First-principles data

Compound  Space group  Case  Theory  Result
ordered W0.375Mo0.625N  Pmm2, #25  Pmm2 site ordering, fraction of unlike pairs = 56%  LDA  V/N 10 Å³/atom
GaB3N2As2  R3m  -  SCAN  N(E) within ~0.2 eV of EF 0.015 states/eV per atom
S2 Te1 Zn3  P3m1, #156  -  r²SCAN  Debye temperature from elastic wave velocities 299.7 K
alpha-cristobalite SiO2  P41212, #92  ε = -1.5% along [001], all other strain components zero  PBE  E_strained − E_unstrained 0.764 meV per atom; stress along the uniaxial loading direction (positive for tension) -0.705 GPa
C5 Ge1 Si5 Sn1  R3, #146  +2% (0001) biaxial strain  PBE  a 5.843 angstrom; lattice parameter c 16.25 angstrom; mass density 4.062 g cm⁻³; average nearest-neighbour interatomic distance 1.983 angstrom; shortest bond length from Sn to its first coordination sphere 2.227 angstrom; distance from tin to the furthest atom in its first coordination sphere 2.304 angstrom
Cr2 Gd1 K1 O6  P4/mmm, #123  -4.5% biaxial strain in (001), no Poisson relaxation  PET-OMat-S (machine-learned potential)  E_strained − E_unstrained 54.76 meV per atom; mean in-plane stress σ∥ (positive = tensile) -19.51 GPa
Mn6Ni6C  Fd-3m  -  PBE  a 10.65 angstrom
CrN  I4/mmm  +1% biaxial strain in the (001) plane, other dimensions held  PBEsol  net spin moment 0.0 μB/atom
In2GaAl2P5  Cm  +2.25% biaxial strain in the (100) plane, other dimensions held  optB88-vdW  hole effective mass (harmonic mean over directions) 0.248 m_e
Hf1 O6 Ta2  I4/mmm, #139  -  PBEsol  enthalpy of formation -2.8 eV/atom
S2 Se2 V1 W1  P-6m2, #187  ε = +2% along [1-100], all other strain components zero  PBE+D3(BJ)  net spin moment 0.1 μB/atom
Cd1 Mg1 S3 Zn1  P3m1, #156  -  PBEsol  enthalpy of formation -0.8 eV/atom